Simulation summary

GGA-PBEsol run on Mg4 O3 S1 (space group No. 221) (remark: doubtful: the cell and its end members may not have kept one structure) finished: energy of mixing from MgO and MgS in the Fm-3m structure = 337.6 meV/atom